| Formula | Space group | Theory | Result |
|---|---|---|---|
| Gd2La2ON3 | Pm, monoclinic | r2SCAN meta-GGA | formation enthalpy -2.05 eV/atom |
| Li4CuNI2 | Immm | DFT-LDA | electron effective mass m* 0.38 mₑ |
| Zr2CrN | R-3m | r2SCAN meta-GGA | N(E) within ~0.2 eV of EF 0.587 states/eV per atom; ⟨vF⟩ 3.578 10⁵ m/s; DOS spin polarization near EF 16.00 %; largest on-site spin moment 4.013 μ_B |
| KRbNa2Cd2Te4 | C222, orthorhombic | r2SCAN meta-GGA | average ε∞ 5.395; orientationally averaged refractive index in the long-wavelength limit 2.323 |